DFT results

CaIrSn2 (Cmcm)
functional: the Boltzmann equation for a metal (on r2SCAN's electron-phonon coupling, with PBEsol's spin-orbit correction)
electronic mean free path ℓ at T = 300 K from r²SCAN, with any spin–orbit coupling correction included: 8.4 nm
resistivity due to phonon scattering at 300 K, calculated with the r2SCAN functional and any correction for spin-orbit interaction: 27.26 uOhm cm
ρ(300 K) for 8 nm × 8 nm wire (r2SCAN, SOC-corrected where applicable): 32.6 uOhm cm
electron mean free time in the Drude model at 300 K: 12.9 fs
resistivity anisotropy ρ_max/ρ_min (r2SCAN, with any spin-orbit correction): 2.29
minimum over directions of the phonon-limited resistivity ρ at 300 K (r2SCAN, with SOC correction if any): 18.54 uOhm cm

ScZr2N3 (Immm)
functional: phonons alone in r2SCAN, at 300 K
electronic mean free path ℓ at T = 300 K from r²SCAN, with any spin–orbit coupling correction included: 7.8 nm
phonon-limited electrical resistivity at 300 K: 13.02 uOhm cm

ScPdGa (Pnma)
functional: phonons alone in r2SCAN, at 300 K
electronic mean free path ℓ at T = 300 K from r²SCAN, with any spin–orbit coupling correction included: 4.0 nm
phonon-limited electrical resistivity at 300 K: 39.01 uOhm cm

Sc3Rh4Al (R-3m)
functional: phonons alone in r2SCAN, at 300 K
electronic mean free path ℓ at T = 300 K from r²SCAN, with any spin–orbit coupling correction included: 32.5 nm
phonon-limited electrical resistivity at 300 K: 12.17 uOhm cm

Zr4CN (I4_1md)
functional: phonons alone in r2SCAN, at 300 K
electronic mean free path ℓ at T = 300 K from r²SCAN, with any spin–orbit coupling correction included: 4.2 nm
phonon-limited electrical resistivity at 300 K: 42.62 uOhm cm

Sr3Cu4Sb4 (C2/m)
functional: the Boltzmann equation for a metal (on r2SCAN's electron-phonon coupling, with PBEsol's spin-orbit correction)
electronic mean free path ℓ at T = 300 K from r²SCAN, with any spin–orbit coupling correction included: 14.2 nm
phonon-limited electrical resistivity at 300 K: 50.59 uOhm cm
ρ(300 K) for 8 nm × 8 nm wire (r2SCAN, SOC-corrected where applicable): 47.5 uOhm cm
r2SCAN Drude scattering time τ of electrons at 300 K, including any SOC correction: 25.9 fs
resistivity anisotropy ρ_max/ρ_min (r2SCAN, with any spin-orbit correction): 12.06
minimum over directions of the phonon-limited resistivity ρ at 300 K (r2SCAN, with SOC correction if any): 24.21 uOhm cm

ScTi2N2 (Immm)
functional: phonons alone in r2SCAN, at 300 K
electronic mean free path ℓ at T = 300 K from r²SCAN, with any spin–orbit coupling correction included: 5.6 nm
phonon-limited electrical resistivity at 300 K: 26.48 uOhm cm

BaCuGa (P2_13)
functional: phonons alone in r2SCAN, at 300 K
electronic mean free path ℓ at T = 300 K from r²SCAN, with any spin–orbit coupling correction included: 10.2 nm
resistivity due to phonon scattering at 300 K, calculated with the r2SCAN functional and any correction for spin-orbit interaction: 70.90 uOhm cm

NbRhSi (Pnma)
functional: phonons alone in r2SCAN, at 300 K
electronic mean free path ℓ at T = 300 K from r²SCAN, with any spin–orbit coupling correction included: 10.3 nm
resistivity due to phonon scattering at 300 K, calculated with the r2SCAN functional and any correction for spin-orbit interaction: 51.85 uOhm cm

hexagonal Ti5Si3
functional: phonons alone in r2SCAN, at 300 K
electronic mean free path ℓ at T = 300 K from r²SCAN, with any spin–orbit coupling correction included: 4.8 nm
phonon-limited electrical resistivity at 300 K: 46.46 uOhm cm
experimental value: resistivity = 50 μΩ cm (D8_8)

tetradymite-type Hf2PTe2
functional: the Boltzmann equation for a metal (on r2SCAN's electron-phonon coupling, with PBEsol's spin-orbit correction)
electronic mean free path ℓ at T = 300 K from r²SCAN, with any spin–orbit coupling correction included: 5.3 nm
phonon-limited electrical resistivity at 300 K: 46.71 uOhm cm
ρ(300 K) for 8 nm × 8 nm wire (r2SCAN, SOC-corrected where applicable): 47.8 uOhm cm
r2SCAN Drude scattering time τ of electrons at 300 K, including any SOC correction: 8.0 fs
resistivity anisotropy ρ_max/ρ_min (r2SCAN, with any spin-orbit correction): 8.99
minimum over directions of the phonon-limited resistivity ρ at 300 K (r2SCAN, with SOC correction if any): 32.87 uOhm cm

B2 ScAl
functional: phonons alone in r2SCAN, at 300 K
electronic mean free path ℓ at T = 300 K from r²SCAN, with any spin–orbit coupling correction included: 13.7 nm
resistivity due to phonon scattering at 300 K, calculated with the r2SCAN functional and any correction for spin-orbit interaction: 14.64 uOhm cm